DFT results

When the (011) surface of orthorhombic NiGe (space group Pnma) is calculated with DFT (r2SCAN), the adsorption energy of whole H2O in r2SCAN is -0.25 eV.